Calculated properties

vdW-DF-C09 predicts that MoO12W3 (Cm) (remark: doubtful: it includes the strain energy of another functional's geometry) has a formation energy referenced to the P21/m phases of MoO3 and WO3 of 1.174 meV atom⁻¹.